Simulation summary

DFT-PBEsol predicts that InK4BrCl4 [Cm] ((001)-plane biaxial strain: +1.2%) (remark: doubtful) has an electron effective mass of 0.63 electron masses.
DFT-PBEsol gives MgAuNb [P6_3/mmc] a lowest optical phonon at the zone centre (negative if imaginary) of -81.23 cm⁻¹.